DFT results

Within LDA, a (11-20)-oriented surface of rhombohedral GaAlP₂ (space group R-3m) (9.6 Å thick film) (remark: doubtful: it includes the strain energy of another functional's geometry) is found to have a specific surface energy of 1.1 J/m².